Li5AsSe4Br2 in Amm2, no. 38 | r2SCAN+rVV10 | E_form -1.1 eV atom⁻¹
Ho2Pt6B in R-3m | r²SCAN | E_form -1.1 eV atom⁻¹
CdGa2GeAs4 in I-42m, no. 121 | r2SCAN+rVV10 | E_form -0.3 eV atom⁻¹
Ba in Im-3m, no. 229 | HSE06 | E_form 0.0 eV atom⁻¹